DFT results

[r²SCAN+SOC] Au2CaSrZn [No. 44], uniaxial strain ∥ [001]: -1%: V/N = 24.2 A^3/atom